DFT-r2SCAN predicts that the Sr-Ir-Cu compound SrIrCu₂ [R3̄m, rhombohedral] has a calculated E_gap of 0.0 eV.